Calculated properties

* H-terminated Ge(111) with one H per top-layer Ge atom, etch step (*Ge)3Ge(NH2) + HCl(g) → (*Ge)2GeCl(NH2) + *GeH (HCl breaking the Ge-Ge back bond), simulation cell with a 1.25 nm² cross-section parallel to the surface: HSE06-D3(BJ)//r2SCAN+rVV10 (remark: r2SCAN+rVV10 missed its lab check on barriers; a higher saddle may lie on the way) Ea from the adsorbed state 2.12 eV, TS energy relative to separated reactants 1.39 eV, reverse barrier 1.06 eV
* adsorbate-free m-HfO₂(1̄11), ligand transfer O* + SO2Cl2 → O-SO2Cl* + Cl*, which hands Cl to a top Hf atom (originally bonded to 6 O), simulation cell with a 1.31 nm² cross-section parallel to the surface: RPBE//r2SCAN+rVV10 (remark: not checked against measurements; the barrier may be largely the molecule's release from another site; the ligand ends on another atom) Ea from the adsorbed state 0.68 eV, TS energy relative to separated reactants 0.94 eV, reverse barrier 1.74 eV
* hydroxylated (101) surface of α-cristobalite SiO₂, 4.9 OH nm⁻², all single silanols, reaction O-Mn(iPr-amd)* + NH3 → O-Mn(NH2)* + HiPr-amd (co-reactant's ligand exchange; following O-H* + Mn(iPr-amd)2 → O-Mn(iPr-amd)* + HiPr-amd; the grafted Mn is bonded to one O and one OH of the surface; iPr-amd = N,N'-diisopropylacetamidinato), cell cross-section 1.63 nm² parallel to the surface: ωB97M-V//r2SCAN+rVV10 (remark: r2SCAN+rVV10 missed its lab check on barriers; a barrierless path may exist) Ea from the adsorbed state 1.01 eV, transition state energy with respect to the isolated reactants 0.14 eV, energy barrier of the reverse surface reaction, from adsorbed products 0.11 eV
* (0001)-oriented β-Si₃N₄ capped with F and NH at respective areal densities of 6.0 and 6.0 per nm², etch step (*N)2SiF2 + FNO(g) → (*N)SiF3 + *N(NO) (FNO breaking the Si-N back bond; once the site has reacted with 1 HF; the site also has a dative bond to *NH2), computational cell spanning 1.50 nm² in the surface plane: rev-vdW-DF2//r2SCAN+rVV10 (remark: r2SCAN+rVV10 missed its lab check on barriers; a lower path may exist) Ea (from the adsorbed state) 0.64 eV, barrier height relative to the separated reactants 0.36 eV, reverse activation barrier measured from an intermediate state 0.08 eV, overall barrier height (largest energy of any state relative to any preceding state) 0.65 eV